Within vdW-DF-C09, a nitrogen substitutional on oxygen (NO) (5-fold site) in monoclinic Sr2ScNbO6 (space group C2/m) (site fraction 1/24) is found to have a computed largest energy gap near the Fermi level of 2.002 eV and a computed gap between the highest occupied and lowest unoccupied levels of 0.241 eV. Within DFT-PBEsol, an iridium substitutional on titanium (IrTi) in ilmenite-type ZnTiO3 (site fraction 1/8) is found to have an energy of substitution of 8.06 eV. A zinc substitutional on nickel (ZnNi) in cubic perovskite SrNiO3 (site fraction 1/8) was studied in DFT-r2SCAN (remark: doubtful), where its density of states within about 0.4 eV of the Fermi energy equals 0.695 states/eV per atom, its electron spin polarization in an energy window around EF equals -52.05 %, its net spin magnetic moment per cell equals 2.001 μB and its largest single-site spin moment (m_max) equals 0.773 μB. Within DFT-PBEsol, the (100) surface of SrPdAgAs2 (space group P4/nmm) (6.6 Å film) is found to have a density of states within about 0.2 eV of the Fermi energy of 0.700 states/eV per atom. A phosphorus substitutional on oxygen (PO) (site 2 of 2) in orthorhombic Ca2MgO3 (space group Immm) (site fraction 1/15) was studied in DFT-PBEsol, where its energy of substitution equals 6.98 eV. Within DFT-PBEsol, the (10-10) facet of trigonal Pb2Sn4S3Se3 (space group P-3m1) (10.8 Å slab) is found to have a surface energy per unit area of 0.39 J/m². Within DFT-PBEsol, monoclinic Mn3Co2IrSi6 (space group C2/m) is found to have an E_form of -0.55 eV/atom. Within DFT-HSE06, the (100) facet of tetragonal MgLaGa2Al (space group I-4m2) (6.5 Å slab) (remark: doubtful: it includes the strain energy of another functional's geometry) is found to have a surface energy per unit area of 1.19 J/m². Within DFT-HSE06, the (110) surface of LiSb3O4Cl2 (space group Amm2) (5.6 Å film) (remark: doubtful: the cell's symmetry or starting geometry may have kept it from a lower structure) is found to have a computed VBM–CBM gap of 3.14 eV. The (11-20) facet of trigonal TaTi2O6 (space group P-31m) (5.0 Å slab) was studied in DFT-r2SCAN, where its largest single-site spin moment (m_max) equals 0.344 μB. A neutral zirconium vacancy (VZr) in rhombohedral Zr2IrCo (space group R-3m) (32-site supercell) was studied in GAM, where its density of states within about 0.4 eV of the Fermi energy equals 0.675 states/eV per atom, its net spin magnetic moment per cell equals 0.035 μB and its largest single-site spin moment (m_max) equals 1.487 μB. tetragonal TiCu6GeSe8 (space group I-4m2) was studied in DFT-r2SCAN, where its density of states within about 0.4 eV of the Fermi energy equals 0.541 states/eV per atom. Within DFT-HSE06, a free-standing 2D crystal of monoclinic Ti2ZrMoSe8 (space group C2/m) (2 ML) is found to have a work function φ of 5.69 eV. The (110) facet of triclinic RbBi2Br7 (space group P-1) (12.7 Å slab) was studied in DFT-PBEsol, where its electron affinity χ equals 3.37 eV. A neutral Rb interstitial in Rb2Te5 (space group C2/m) (28-atom cell) was studied in DFT-r2SCAN, where its largest atomic shift in the host crystal equals 2.470 Å. Within DFT-HSE06, a (11-20)-cut slab of VO (t ≈ 9 Å, outermost O atoms replaced with S) is found to have a density of states within about 0.2 eV of the Fermi energy of 0.398 states/eV per atom.